{"formula": "V2 W1", "sg": "I4_1/amd, tetragonal", "xc": "PBEsol+SOC", "density of electronic states g(E) within roughly 0.4 eV on either side of the Fermi level [states/eV per atom]": 0.709}
{"formula": "C2 Cr1 N4 Nb4 V1", "sg": "Cm, monoclinic", "case": "biaxial ε_∥ = +3%, (100) plane", "xc": "AM05", "density of electronic states g(E) within roughly 0.4 eV on either side of the Fermi level [states/eV per atom]": 0.429}
{"formula": "Cr1 S2", "sg": "P-3m1, trigonal", "xc": "optB88-vdW", "density of electronic states g(E) within roughly 0.4 eV on either side of the Fermi level [states/eV per atom]": 0.655, "electron spin polarization in an energy window around E_F [%]": 80.99, "maximum atom-resolved spin moment [μB]": 2.343}
{"formula": "Co2AgAl2", "sg": "C2/m", "xc": "PBEsol+SOC", "density of electronic states g(E) within roughly 0.4 eV on either side of the Fermi level [states/eV per atom]": 0.814, "maximum atom-resolved spin moment [μB]": 1.285, "magnitude of the largest atomic orbital magnetic moment [μB]": 0.053}